Computed values

1. ordered GaAs0.4Sb0.6, (100)-oriented film, about 8 Å thick ({110} on the underlying cubic axes), with N for the outermost As: hybrid DFT (HSE06) calculated Eg 1.38 eV
2. Cd2HgS2Se in P3m1, (11-20) surface, 6.4 Å film: PET-MAD-S 1.6 (machine-learned potential) surface energy 0.38 J/m²
3. Cd2ZnHgSSe3 in Pm: DFT-PBEsol (remark: doubtful: the gap is so narrow that the bands may be inverted) electron effective mass 0.04 m_0
4. GaSe, two-dimensional crystal: PBE+D3 ionization energy 5.80 eV
5. MgCd2ZnS4 in Cm, (010) surface, 6.0 Å film: DFT-PBEsol mean nearest-neighbor separation 2.365 Å, geometric slab thickness excluding atomic radii 4.477 Å, shortest interatomic distance d_min 2.242 Å
6. LaTh3Zn2 in Fmm2: DFT (r2SCAN) mean density of states in a window of roughly ±0.4 eV centred on EF 1.106 states/eV per atom
7. (11-20)-oriented ordered Cd0.2Zn0.8S surface in R3m, 5.8 Å film: DFT-PBE (remark: doubtful: it includes the strain energy of another functional's geometry) surface energy 0.48 J/m²
8. WO3 in Pm-3m, N incorporated on the O sublattice, 1 in 24: LAK net spin magnetisation per cell 1 μ_B, largest single-site spin moment (m_max) 0.568 μ_B
9. (010)-oriented ScMnNi2P2 surface in Pmc21, 20.6 Å film: DFT-PBE (remark: doubtful: it includes the strain energy of another functional's geometry) surface energy 1.80 J/m²
10. SnPb4S3Te2 in Cm, neutral Pb vacancy defect (site 2 of 4), 30-atom cell: rev-vdW-DF2 average outward displacement of the defect's nearest neighbors 0.039 Å, max. displacement of host atoms 0.173 Å
11. (110)-oriented TiW6 surface in C2/m, 8.6 Å film: DFT-PBEsol vacuum work function 4.61 eV
12. w-BN in P63mc, (10-10) surface, 8.8 Å film: WC surface energy 2.24 J/m²